Calculated properties

C (Fd-3m), substitutional tin dopant, charge state 0, 1×10²⁰ defects per cm³
functional: r2SCAN + T-matrix and Boltzmann transport
remark: this method missed its lab check
lattice thermal conductivity at 300 K with a boundary scattering length of 20 nm: 61.5 W/(m K)
lattice thermal conductivity at 300 K with a boundary scattering length of 100 nm: 161 W/(m K)
lattice thermal conductivity at 300 K with a boundary scattering length of 1000 nm: 286 W/(m K)

single Sb atom on freestanding monolayer h-BN with a tetravacancy (one N and its three nearest neighbours missing)
functional: RPBE on r2SCAN+rVV10 geometries
remark: the same calculation in r2SCAN+rVV10 missed its lab check
E_b at the lowest-energy site, relative to the free atom (positive = bound): 4.63 eV
lowest-energy-site energy with respect to an adatom on the pristine monolayer: -4.75 eV

TiSi (Pnma), (011) surface, outer planes as cut: Ti2/Si2/Si2/Ti2 at depths of 0.0/0.8/1.4/2.2 Å, axes: 6.5 × 3.6 × 5.0 Å
functional: rev-vdW-DF2
remark: not checked against measurements
surface formation energy: 2.31 J m⁻²

Ir(111)-(2×2) with 0.25 ML of O in fcc sites, C atom (bonded to 3 H and Si; C-Si 1.91 Å) of intact adsorbed SiMe3(NHSiMe3), θ = 0.98 nm⁻²
functional: RPBE ΔSCF on r2SCAN+rVV10 geometries
remark: not checked against measurements
core-level C 1s binding-energy shift (relative to C bonded to 3 H and Si in gaseous SiMe3(NHSiMe3), after adding the adsorbate-free surface's work function): -0.96 eV

TiSi2 (Fddd), silver dopant on a silicon site
functional: r2SCAN meta-GGA
Bader charge on Ag: -0.58 e
local magnetic moment on Ag: 0.0 μB
defect relaxation volume: 8.6 Å^3
shortest Ag-Si interatomic distance: 2.59 Å
shortest Ag-Ti interatomic distance: 2.66 Å

As2Se3 (C2/m), ruthenium dopant on an arsenic site, at the 4i position with 6 Se nearest neighbours, average bond length 2.68 Å, with elemental reservoirs
functional: r2SCAN+rVV10 with HSE06 band edges
remark: not checked against measurements
formation energy for E_F in the middle of the band gap: -0.38 eV
equilibrium charge state for a mid-gap Fermi level: 0.00 e

O vacancy with added H near the amorphous Al2O3/amorphous InGaZnO4 interface, d_int = 0.4 Å (in a-Al2O3, from interface #2)
functional: TASK
remark: one site in one model; one charge is only metastable; the passivant doesn't stay bonded at the defect; includes a wider rearrangement of the stack; an unsure charge correction; the same calculation in HSE06 missed its lab check
(+3/+2) charge transition level above the VBM of amorphous InGaZnO4: 3.89 eV

EtSH adsorbed on Si0.5Ge0.5(100)-(2×1), with one Cl on each dimer atom, coverage 0.82 per nm², intact
functional: ωB97M-V//r2SCAN+rVV10
remark: not checked against measurements; one random arrangement of the alloy
adsorption energy E_ads (negative = exothermic): -0.27 eV

gas-phase dissociation GeMe(OMe)2⁺ → GeMe(OMe) + OCH3⁺ (rearranged)
functional: ωB97M-V//ωB97X-D3(BJ)
remark: not checked against measurements
energy change on dissociation at 0 K: 2.63 eV

amorphous InGaZnO4 (cooled at 3 K/ps), O atom (bonded to 1 Ga and 2 Zn; 1.76 Å from the defect) at interstitial H (charge -1; as a hydroxyl; nearest metals Zn at 2.2 Å, In at 2.6 Å, Ga at 2.6 Å, In at 2.7 Å and In at 2.8 Å)
functional: LAK on r2SCAN geometries
remark: such values missed their lab check; a learned potential made the glass; metals trap two of the electrons, and in HSE06 such forms are almost never as stable as charge +1; includes a lasting rearrangement of the glass
oxygen-17 quadrupolar coupling C_Q: 4.53 MHz

B3 AlAs, chromium interstitial, dopant-favourable growth limit, μ_Cr − μ_Cr(elemental) = -0.02 eV
functional: r2SCAN with HSE06 band edges
remark: a lower state may be missing; the defect may not keep this charge in a larger cell; an unsure finite-size correction; not checked against measurements
formation energy at the VBM for charge state +3: 0.95 eV

Si3N4, PKA on the N sublattice, β-Si3N4 type, primary knock-on atom on a 3-fold axis with 3 bonds to Si, simulation cell of 182 atoms at 0 K, initial velocity along [-0.01 0.26 -0.26 -1], at 64° to the vector to a bonded neighbour, aimed 1.5 Å off the N atom 2.4 Å ahead
functional: r2SCAN molecular dynamics
remark: not checked against measurements; from the kinematics of one head-on collision with a free atom
threshold Xe ion energy for any lasting displacement damage: 47.1 eV
threshold electron energy for any lasting knock-on damage: 95.7 keV

WI4 adsorbate on the silicon-terminated (112) face of tetragonal-phase WSi2
functional: detailed balance with unit sticking on rev-vdW-DF2
remark: this method missed its lab check on binding energies; the surface itself rearranges; some starts fell apart, so it may be short-lived
log10 k_des(200 °C) in s⁻¹: -21.9
log10 k_des(300 °C) in s⁻¹: -15.0
log10 k_des(400 °C) in s⁻¹: -10.1

slab of Si(111) whose top-layer atoms are each capped with one Cl, etch step (*Si)3SiCl + MeOH(g) → (*Si)3Si(OCH3) + HCl(g) (MeOH replacing Cl), 1.15 nm² supercell
functional: HSE06-D3(BJ)//r2SCAN+rVV10 with a ωB97M-V cluster correction
remark: not checked against measurements
initial-state adsorption energy E_ad (negative for binding): -0.18 eV
overall reaction energy (isolated reactants to isolated products): 0.07 eV
reaction energy ΔE_r (free reactants to adsorbed products, desorption excluded): -0.10 eV
desorption energy of the gas-phase product: 0.17 eV

an isolated pair of neutral He and Ar atoms, lowest electronic state found, relative to the separate atoms
functional: scalar-relativistic LDA
remark: the same calculation in r2SCAN missed its lab check on noble gases' repulsion below 80 eV
energy relative to the separated atoms at R = 2 Å: 0.452 eV
energy relative to the separated atoms at R = 2.2 Å: 0.168 eV
energy relative to the separated atoms at R = 2.4 Å: 0.047 eV
energy relative to the separated atoms at R = 2.6 Å: 0.001 eV
energy relative to the separated atoms at R = 2.8 Å: -0.013 eV

Al (Fm-3m), Ru_Al at the unstable stacking fault along the 1/6[11-2] slip path on (111)
functional: RPBE on r2SCAN geometries
remark: not checked against measurements
segregation energy at the site closest to the fault plane (negative = bound): 0.139 eV
E_seg at the most stable site near the fault, negative for binding: -0.052 eV

gas-phase reaction RuOF3 → RuF3 + O
functional: a collision-limit estimate on r2SCAN-D4//PBE0-D3(BJ) with Lindemann falloff
remark: not checked against measurements
log k upper limit (base 10, k in s⁻¹) at 300 °C and 100 Pa N2: -23.1

non-crystalline In-Zn oxide of metal composition In:Zn = 1:3, O atom (bonded to 1 In and 3 Zn; 3.82 Å from the defect) at an O vacancy (charge 0; the missing O was bonded to 1 In and 3 Zn; nearest metals Zn at 1.4 Å, Zn at 1.8 Å, In at 2.0 Å, Zn at 2.5 Å and Zn at 3.1 Å)
functional: r2SCAN meta-GGA
remark: such values missed their lab check; a learned potential made the glass; the structure isn't a minimum in HSE06
oxygen-17 quadrupolar coupling C_Q: 5.37 MHz
quadrupole asymmetry parameter η: 0.82

first intermediate in the aqueous cleavage of the Ge-N bond of Ge(OH)3-NH2 (a cluster model of the oxidised surface of a nitride of Ge) by HF2⁻, 3 further explicit waters, etchant at 1 mol/L, associative path; at this point: adduct
functional: ωB97M-V/SMD//B3LYP-D4
Ge-N Wiberg bond order (bond to the leaving group): 0.46
IAO partial charge of the central Ge: 1.74 e
leaving-nitrogen IAO charge: -0.75 e
Wiberg index of the Ge–F bond just formed: 0.47

nitrogen substituting for oxygen in amorphous gallium zinc oxide with Ga:Zn = 5:1, O site, first coordination shell in the undefected structure: 3 Ga at 1.79, 1.88, 1.91 Å
functional: HSE06 hybrid DFT
remark: a learned potential made the glass; not checked against measurements, and a related check on crystals missed; one site in one model
O-vacancy filling reaction energy vs. ½N2 (q_empty = 0, q_filled = -1, E_F at CBM, favorable below zero): -0.30 eV

gaseous Y(OiPr)3
functional: PBE0-D3(BJ)
r(Y-O) between the central atom and the ligand: 2.026 Å
IAO charge on the central Y: 1.41 e
net atomic charge of the central yttrium atom by Bader partitioning: 2.24 e

Pt (Fm-3m), bound vacancy–fluorine pair
functional: r2SCAN+rVV10 on rescaled r2SCAN geometries
remark: not checked against measurements; run without spin, though r2SCAN would give the crystal moments
log₁₀(N_vac/N_host) for a trapped F fraction of 0.5 at T = 100 °C: -39.2
log₁₀(N_vac/N_host) for a trapped F fraction of 0.5 at T = 400 °C: -22.1
log₁₀(N_vac/N_host) for a trapped F fraction of 0.5 at T = 800 °C: -14.2

gas-phase ion-pair formation e⁻ + Zn(OH)(Me-amd) → Zn(Me-amd)⁺ + OH⁻ + e⁻, Me-amd: N,N'-dimethylacetamidinato
functional: B2GP-PLYP-D3(BJ)//ωB97X-D3(BJ)
remark: not checked against measurements
thermodynamic threshold energy at 0 K: 9.02 eV

PtSi (Pnma), free-standing 0.56 nm thick (100) film, 8 atomic layers, both faces Si-terminated and cut 0.96 Å above the next Pt layer
functional: r2SCAN meta-GGA
remark: not checked against measurements
energy ΔE above the bulk crystalline phase (T = 0 K): 0.535 eV atom⁻¹
excess energy normalized by the nominal surface area at 0 K: 1.59 J m⁻²